* Ta3Ge2Si4 (C222), (001) surface, 6.7 Å film: PET-OMat-S (machine-learned potential) surface energy 2.09 J/m²
* ordered CdS0.5Te0.5 (P3m1): Stillinger-Weber (force field) V/N 29.1 A^3/atom
* niobium molybdenum rhenium sulfide NbMoReS6, 2D slab: r2SCAN meta-GGA E_vac − E_VBM 5.82 eV
* TaSiC2 (R3m), neutral C on the Si site, vs. pure elements, 28 atoms/cell: PET-MAD-S 1.6 (machine-learned potential) defect formation enthalpy ΔHf 4.77 eV
* ordered Ta0.5Nb0.5P (Cm), neutral P vacancy (site 6 of 6), vs. pure elements, 36 atoms/cell: PET-OMAD-S (machine-learned potential) defect formation enthalpy ΔHf 4.29 eV
* tungsten titanium oxide WTiO4 (P2/c), (001) surface plane, 9.8-Å-thick slab: DFT (PBE) electron affinity (EA) 4.75 eV
* zinc-blende HgTe (110) surface, 4.6-Å-thick slab: r2SCAN meta-GGA E_vac − E_VBM 5.20 eV [measured: HgTe (F-43m): ionisation energy = 5.5 eV (photoelectric threshold)]
* calcium antimonide CaSb2 (Cmcm), neutral O interstitial, 30-atom simulation cell: r2SCAN+D4 mean density of states in a window of roughly ±0.4 eV centred on EF 0.238 states/eV per atom
* titanium tin oxide TiSnO4 (Cmmm), (010) surface plane, 13.3-Å-thick slab: DFT-LDA E_vac − E_VBM 7.62 eV
* Cu (110) surface (Fm-3m), 7.6-Å-thick slab: rSCAN (remark: doubtful) mean density of states in a window of roughly ±0.2 eV centred on EF 0.366 states/eV per atom
* ordered Mg0.5Zn0.5O (110) surface (P4/mmm), 8.6-Å-thick slab: vdW-DF-C09 surface energy 1.24 J/m²
* 4H-Ag (0001) surface (P6_3/mmc), 7.0-Å-thick slab: DFT (PBE) (remark: doubtful) mean density of states in a window of roughly ±0.2 eV centred on EF 0.305 states/eV per atom
* AsP, slab cut parallel to the (11-20) plane, ≈9 Å thick, As → Si substitution at the outermost As sites: DFT (PBEsol) WF 5.01 eV
* titanium aluminum carbide Ti3AlC2 (P6_3/mmc): WC (remark: doubtful: the average over energy may be far from the value at the Fermi level itself, and can even change the other way) mean density of states in a window of roughly ±0.4 eV centred on EF 0.319 states/eV per atom
* ordered Mg0.5Cd0.5Se (110) surface (I-42d), 8.5-Å-thick slab: r2SCAN meta-GGA E_vac − E_VBM 6.35 eV
* platinum sulfide PtS2 (P-3m1), 2D slab, thickness of 4 layers: SCAN E_vac − E_VBM 5.49 eV
* Ta2NbRu3 intermetallic (P4/mmm): PW91 (remark: doubtful: it includes the strain energy of another functional's geometry) heat of formation -0.29 eV/atom
* diamond-cubic Ge (Fd-3m), (001) surface, 7.1 Å film, hydrogen-capped: DFT-LDA surface formation energy with respect to the bulk and H2 molecules 0.273 J/m²
* CuO (P42/mmc), (101) surface, 10.0 Å film: DFT (PBE) (remark: doubtful: it includes the strain energy of another functional's geometry) surface energy 0.54 J/m²
* trigonal Te, Bi at a substitutional site, 1-in-27 replacement: PBE+D3(BJ) (remark: doubtful: the k-mesh, or the interpolation on it, may be too coarse) cell length a 4.344 Å, unit-cell parameter c 6.051 Å, avg. dopant–NN distance (2 neighbors) 3.021 Å, ΔV_atom/V_atom 0.387 %
* Heusler MnCo2Si (Fm-3m), (110) surface, 3.9 Å film: DFT (PBEsol) ⟨dNN⟩ 2.353 Å, vertical distance between the film's topmost and bottommost nuclei 2.304 Å, shortest interatomic distance 2.339 Å
* SnVS2Se2 (Pm): PBE+D3(BJ) average spacing between adjacent layers 5.697 Å
* AlMg2N2I (I-4m2), Ga atom occupying a Mg lattice site (4-fold site), 1-in-10 replacement: r2SCAN meta-GGA theoretical max. energy gap near EF 2.408 eV, theoretical energy separation between the highest filled and lowest empty states 0.000 eV
* strontium titanium tin oxide Sr2TiSnO6 (I4/m): DFT (PBEsol) cell length a 5.585 Å, unit-cell parameter c 8.030 Å, density ρ 5.806 g/cm^3, ⟨dNN⟩ 2.092 Å, mean separation ⟨d⟩ between strontium and its 12 closest neighbors 2.815 Å